Simulation summary

Formula	Space group	System	Functional	Defect formation energy [eV]
MgIn2N2 (magnesium indium nitride)	R-3m	V_{N}⁰ center, N-rich regime	r²SCAN	0.89
La-Ag-Al compound La3Ag4Al4	Immm	V_{La}⁰ center, La-rich regime	r²SCAN	3.29
Hf2SiC	P6_3/mmc	V_{Si}⁰ center, Si-rich regime	r²SCAN	2.07
Fe2GeO5	P-1	V_{O}⁰ center, O-rich regime	r²SCAN+U	3.68
MgScAlO4 (magnesium scandium aluminum oxide)	R3m	V_{O}⁰ center, O-rich regime	r²SCAN	6.79
wolframite-type ScNbO4	P2/c	V_{O}⁰ center, O-rich regime	r²SCAN	6.16
Cd3ZnS4 (cadmium zinc sulfide)	P-43m	V_{Zn}⁰ center, Zn-rich regime	r²SCAN	4.69
MnSc3O6 (manganese scandium oxide)	R-3	V_{O}⁰ center, O-rich regime	r²SCAN	4.73
V-Os-Al compound V2Os3Al	P4/mmm	Vac_{Al}⁰ center, Al-rich regime	r²SCAN	3.02
Hf3GeN	Cmcm	neutral N vacancy, N-rich	r²SCAN	4.36
Cs2V4O9 (cesium vanadium oxide)	I-42d	Vac_{O}⁰ center, O-rich regime	r²SCAN	5.00
V2ReC (vanadium rhenium carbide)	P6_3/mmc	Vac_{C}⁰ center, C-rich regime	r²SCAN	2.12
Ca-Ag-Zn compound CaAg2Zn3	P6/mmm	V_{Ca}⁰ center, Ca-rich regime	r²SCAN	2.52
ThZrC2 (thorium zirconium carbide)	R-3m	V_{C}⁰ center, C-rich regime	r²SCAN	-0.03
Ca-Rh-Ga compound Ca2Rh3Ga9	C2/c	V_{Ga}⁰ center, Ga-rich regime	r²SCAN	1.44
V4AlC3 MAX phase	-	Vac_{Al}⁰ center, Al-rich regime	r²SCAN	2.54
BaPd5Sb2 (barium palladium antimonide)	Immm	V_{Ba}⁰ center, Ba-rich regime	r²SCAN	3.75
LiNiSnO4 (lithium nickel tin oxide)	Imma	V_{O}⁰ center, O-rich regime	r²SCANh	2.10
Ag2ZnSnSeS3	Cm	neutral Zn vacancy, Zn-rich	r²SCAN+rVV10	2.80
CdGa4As4S	R3m	V_{S}⁰ center, S-rich regime	r²SCAN	2.83
FeAs2O6	P-31m	V_{O}⁰ center, O-rich regime	r²SCAN+U	4.03
LaAuAl	Pnma	neutral La vacancy, La-rich	r²SCAN	2.49
CsDyCdSe3 (cesium dysprosium cadmium selenide)	Cmcm	V_{Se}⁰ center, Se-rich regime	HSE	2.75
KYMnWO6	P2_1	V_{O}⁰ center, O-rich regime	r²SCAN	5.46